DFT results

Crystal & Case & Method & Bader charge on a single Hf atom at 3.0 Å from the defect centre [e] & Bader charge on a single Hf atom at 3.2 Å from the defect centre [e] & Bader charge on a single O atom at 3.3 Å from the defect centre [e] & Bader charge on a single Hf atom at 3.4 Å from the defect centre [e] & Bader charge on a single O atom at 3.5 Å from the defect centre [e] & Bader charge on a single Hf atom at 3.6 Å from the defect centre [e] \\
\hline
monoclinic hafnium(IV) oxide & defect pair of titanium at the hafnium position and sulfur at the oxygen position (TiHf–SO), q = 0, 4-fold coordinated O site, host O–Hf bond lengths 2.14–2.25 Å & DFT-r2SCAN & 2.59 & 2.58 & -1.29 & 2.58 & -1.28 & 2.65 \\